DFT results

a rutile (100) TiO₂/HfO₂ SL ((m, n) = (3, 3) cation planes, stress σ = 0, SG P2, ideal rutile basis) was studied in PBEsol (remark: the same calculation in r2SCAN+rVV10 missed its lab check; the cell is polar, so this may be a frozen ferroelectric's response; undoped rutile TiO2 comes out much too soft), where its frequency of the soft mode polarized along a equals 205 cm⁻¹, its soft-mode frequency along the b axis equals 186 cm⁻¹, its ω_soft (E ∥ c) equals 267 cm⁻¹, its a-axis soft-mode contribution normalized to the a-axis ionic dielectric constant equals 0.42, its Δε_soft/ε_ion along b equals 0.66 and its fraction of the c-axis ionic permittivity due to the soft mode equals 0.35. Within r²SCAN+rVV10//rev-vdW-DF2, the elementary step MoO₂Cl₂* → MoO₂Cl* + Cl* on Zn-covered Mo(110) with 14.3 preadsorbed Zn atoms per nm² (surface cell area 1.12 nm²) (remark: the same calculation in rev-vdW-DF2 missed its lab check on clean surfaces' barriers) is found to have a forward barrier E_a,fwd, referenced to the adsorbed reactant of 0.18 eV, an E_a,app (from the gas-phase reactant) of -1.61 eV and a transition-state destabilisation relative to the clean surface, both energies referenced to the gas (positive = less stable) of 3.43 eV. Within LDA, wurtzite AlN doped with 8.33% In on the cation sites ((0001) film, -2% biaxial strain, one Al₄₄In₄N₄₈ SQS) (remark: not checked against measurements) is found to have a static dielectric constant in the c-plane, strain-clamped of 8.08 and a static k value along c at fixed strain of 9.45. a 4-layer stack of WS2 in AbA BcB CaC AcA stacking (sites lettered from the bottom, anions in capitals) was studied in LDA (remark: not checked against measurements), where its difference in mean electrostatic potential at the atomic sites (layer 2 minus layer 1, counted from the bottom) equals -66.8 mV, its difference in mean electrostatic potential at the atomic sites (layer 3 minus layer 2, counted from the bottom) equals -79.1 mV and its difference in mean electrostatic potential at the atomic sites (layer 4 minus layer 3, counted from the bottom) equals -13.1 mV. the gas-phase dissociative ionization e⁻ + Hf(SiH3)(OMe)3 → Hf(SiH3)(OMe)2 + OCH3⁺ (rearranged) + 2 e⁻ was studied in PBE0-D3(BJ)//ωB97X-D3(BJ) (remark: not checked against measurements), where its thermodynamic threshold energy at 0 K equals 12.61 eV. Within harmonic transition-state theory on RPBE//rev-vdW-DF2, CHCHCHCHC* → CCHCHCHC* + H* on Ru(0001) is found to have a log10(k_1/s⁻¹), forward step, T = 200 °C of 12.4, a log10(k_1/s⁻¹), forward step, T = 300 °C of 12.5, a log10(k_1/s⁻¹), forward step, T = 400 °C of 12.7 and a common logarithm of the rate constant of the back reaction in s⁻¹ per site, at 300 °C and unit coverages of 8.1. MeSH adsorbed on diamond(100)-(2×1), with one H on each dimer atom (adsorbed without dissociation, 0.99/nm²) was studied in r²SCAN+rVV10, where its shortest intermolecular-type (nonbonded) H···H distance, adsorbed species to surface equals 2.26 Å, its largest C-H bond length change upon adsorption equals 0.002 Å, its largest S-H bond length change upon adsorption equals 0.002 Å and its largest S-C bond length change upon adsorption equals 0.001 Å. W impurity in titanium disilicide (TiSi₂) in Fddd (rich limits from the elemental reference phases or the onset of spontaneous vacancy formation, neglecting secondary compound phases) was studied in RPBE on r²SCAN geometries (remark: not checked against measurements), where its equilibrium activation energy for diffusion by the interstitial mechanism, relative to its most stable site (Ti-rich limit) equals 3.83 eV and its equilibrium activation energy for diffusion by the interstitial mechanism, relative to its most stable site (Si-rich limit) equals 5.38 eV. The model's 25 Ti atoms bonded to five N and one O in the electrode in a stack of amorphous Al2O3 between TiN(001) electrodes was studied in PBEsol on r²SCAN geometries (remark: atoms' shifts narrowly missed their lab check; one small model of the interface; the stack has a lower, rebuilt form), where its average initial-state shift of the titanium 2p binding energy with respect to its mean value inside the electrode equals 0.06 eV, its minimum initial-state Ti 2p core-level shift relative to the mean line inside the electrode equals -0.07 eV and its upper end of the range of initial-state Ti 2p XPS shifts relative to the mean line within the electrode equals 0.25 eV. Within r²SCAN+rVV10, lone zinc atom on a free-standing one-layer h-BN membrane with a 21.8° pentagon/heptagon tilt grain boundary of the N-N bonded type (adsorbed state for incidence from below) (remark: this method missed its lab check) is found to have an out-of-plane position relative to the sheet centre plane of -3.17 Å. NH on the bare cobalt (0001) surface (adsorbed without dissociation, 1.19/nm²) was studied in rev-vdW-DF2, where its shortest bond from adsorbate N to surface Co equals 1.86 Å. dissociative electron ionisation of an isolated WF₃(NH₂) molecule giving neutral WF₂(NH₂), F⁺ and 2 outgoing electrons was studied in ωB97M-V//ωB97X-D3(BJ) (remark: not checked against measurements; a ground state's spin is unsure), where its thermodynamic threshold energy at 0 K equals 22.62 eV. Within CCSD(T)//ωB97X-D3(BJ), the gas-phase dissociation SiMe2F → SiMe2 + F (remark: not checked against measurements) is found to have a BDE(0 K) of 5.49 eV. Within RPBE, N at the Σ7 symmetric tilt GB with (321) boundary plane and [-111] rotation axis in fcc Rh (area per solute atom of 0.81 nm²) (remark: only its sign in r2SCAN was checked against measurements) is found to have a change in ideal work of separation per segregant atom, Rice-Wang thermodynamic model, segregant at its most favourable site on either fracture surface (negative if embrittling) of -1.48 eV. the gas-phase dissociation RhCp(PMe3)⁺ → RhCp + PMe3⁺ was studied in ωB97M-V//ωB97X-D3(BJ) (remark: not checked against measurements), where its dissociation energy (T = 0 K) equals 3.94 eV. Within r2SCAN, the N-for-O substitution in amorphous Ga-Zn oxide with 1 Ga to every 5 Zn (at an O site with original Zn–O bond lengths of 1.90, 1.95, 1.99 and 2.06 Å) (remark: a learned potential made the glass; not checked against measurements, and a related check on crystals missed; a single hole may be bound too weakly; one site in one model) is found to have a (0/-1) acceptor level below the conduction band of 0.60 eV and a (0/-1) acceptor level above the valence band of 0.70 eV. Within r²SCAN+rVV10, a pseudomorphic Cu film on the bare TiC(100) surface is found to have an ε_∥ vs. own fcc (100) (+ tensile, − compressive) of 21.3 % and a biaxial misfit strain relative to bcc (100) at equal atomic volume (tensile positive) of 8.1 %. Within HISS, the Cl-for-O substitution in amorphous In-Zn oxide with 2 In to every 1 Zn (at an O site with original In–O bond lengths of 2.05, 2.10, 2.20 and 2.34 Å) (remark: a learned potential made the glass; not checked against measurements; one site in one model; includes a lasting rearrangement of the glass) is found to have an O-vacancy filling reaction energy vs. ½Cl₂ (q_empty = 0, q_filled = +1, E_F at CBM, favorable below zero) of -2.37 eV and an O-vacancy filling reaction energy vs. ½Cl₂ (q_empty = +2, q_filled = +1, E_F at CBM, favorable below zero) of -1.04 eV. A Zn atom (bonded to 5 O; 2.80 Å from the defect) at interstitial H (charge +1; as a hydroxyl; nearest metals Ga at 2.5 Å, Ga at 2.6 Å, Ga at 2.7 Å, In at 2.8 Å and Zn at 2.8 Å) in InGaZnO₄ (amorphous, quench rate = 270 K/ps) was studied in LAK on r²SCAN geometries (remark: such values missed their lab check; a learned potential made the glass), where its nuclear quadrupole coupling constant C_Q of ⁶⁷Zn equals 18.4 MHz. an isolated pair of neutral Rb and Os atoms (lowest electronic state found, head-on collision, by centre-of-mass energy) was studied in scalar-relativistic PBE0 (remark: not checked against measurements), where its closest-approach distance at 300 eV equals 0.942 Å, its closest-approach distance at 1000 eV equals 0.698 Å and its closest-approach distance at 3000 eV equals 0.513 Å. A W atom (in Cl3OW; bonded to O and 3 Cl, and to 2 Ru and Al of the surface) of reacted WOCl4 (split into Cl3OW (on Al and Ru) and Cl (on Al and Ru)) on pristine RuAl(110) (adsorbate coverage of 1.00 per nm²) was studied in r²SCAN on r²SCAN+rVV10 geometries (remark: other products may be lower), where its initial-state Bader charge of W (no core hole) equals 1.75 e, its net Bader charge of the core-ionized tungsten atom, core-hole charge included equals 1.29 e and its number of electrons gained by the adsorbate on core-hole formation from Bader analysis, which overestimates the charge transfer equals 1.24. Within rev-vdW-DF2, CH₃-covered Al-terminated θ-CuAl₂(001) (surface cell area 1.46 nm²) (remark: not checked against measurements; the surface itself rearranges) is found to have an average adsorption energy per adsorbate at a coverage of 4.1 nm⁻² (negative if bound) of -2.28 eV, an average adsorption energy per adsorbate at a coverage of 6.8 nm⁻² (negative if bound) of -2.24 eV and an average adsorption energy per adsorbate at a coverage of 8.9 nm⁻² (negative if bound) of -2.11 eV. Within r²SCAN with semicore states, an O atom (bonded to 2 In and 2 Zn at 2.01 to 2.49 Å) in amorphous phase of In-Ga-Zn-O with 2:1:3 cation stoichiometry (melt-quench model no. 1, without defects) (remark: such values missed their lab check; a learned potential made the glass) is found to have a ¹⁷O QCC (C_Q) of -2.81 MHz. Zn₁₁Rh₂ in I-43m was studied in rev-vdW-DF2 (remark: not checked against measurements), where its formation enthalpy equals -0.24 eV atom⁻¹. the electron-attachment-induced fragmentation of vapor-phase SeOCl into SeCl⁻ and neutral O was studied in CCSD(T)//ωB97X-D3(BJ) (remark: not checked against measurements), where its thermodynamic threshold energy at 0 K equals 1.49 eV. The O–vacancy complex (ON–VN) in wurtzite aluminium nitride (charge -1, spin 1/2, about Cs symmetry, nucleus: Al with 4 N at 1.86 to 1.90 Å, 5.2 Å from the atom with the most spin, mean of 2 alike) was studied in HSE06, where its net unpaired spin inside the atomic Voronoi polyhedron equals 0.009 electrons, its s-orbital spin population in the atom's PAW sphere equals 0.003 electrons, its net p-electron spin within the atom's projector augmented-wave sphere equals 0.003 electrons and its N_d↑ − N_d↓ in the atom's PAW sphere equals 0.001 electrons. wurtzite Al₀.₇₅Sc₀.₂₅N doped with 16.7% Y on the cation sites ((0001) film, -1% biaxial strain, one Al₂₈Sc₁₂Y₈N₄₈ SQS) was studied in r²SCAN+rVV10, where its average Born dynamical charge of N transverse to the c axis equals -2.84 e and its mean Born effective charge of nitrogen parallel to the c axis equals -2.97 e. the gas-phase dissociation AlMe2(NiPr2) → AlMe(NiPr2) + CH3 was studied in PBE0-D3(BJ)//ωB97X-D3(BJ) (remark: not checked against measurements), where its BDE(0 K) equals 3.40 eV. the gas-phase ion-pair formation e⁻ + HNSi → SiN⁺ + H⁻ + e⁻ (parent molecule: iminosilylene) was studied in B2GP-PLYP-D3(BJ)//ωB97X-D3(BJ) (remark: not checked against measurements), where its thermodynamic threshold energy at 0 K equals 14.86 eV. Within transition-state theory on optB88-vdW//r²SCAN+rVV10, the reaction O-H* + HfCp2Me2 → O-Hf(C5H5)Me2* + CpH (HfCp2Me2 = bis(cyclopentadienyl)dimethylhafnium) at a full inhibitor layer of bis(dimethylamino)dimethylsilane (bound by SiMe2(NMe2)2 + H* → SiC4H12N* + C2H7N; 1.7 per nm²), less one molecule per cell, on amorphous HfO₂ with 6.7 OH/nm² (A = 1.19 nm², P = 10 Pa) (remark: not checked against measurements; from a constrained structure, not a true saddle; one patch of a glass that a learned potential made; with estimated vibrations) is found to have a log10 k_fwd (k_fwd in s⁻¹, adsorbed reactant) at 250 °C of -6.6. a pair of neutral Ti and Kr atoms in vacuum (lowest state found, impact parameter b = 0, vs. E_cm) was studied in scalar-relativistic MP2 (remark: not checked against measurements), where its closest-approach distance at 1000 eV equals 0.553 Å. the reaction CNH₂* → CNH* + H* on Ru/Si-terminated CsCl-type RuSi(110) was studied in harmonic transition-state theory on RPBE//rev-vdW-DF2, where its log10(k_1/s⁻¹), forward step, T = 200 °C equals 1.3, its log10(k_1/s⁻¹), forward step, T = 300 °C equals 3.5, its log10(k_1/s⁻¹), forward step, T = 400 °C equals 5.0 and its common logarithm of the rate constant of the back reaction in s⁻¹ per site, at 300 °C and unit coverages equals -1.2.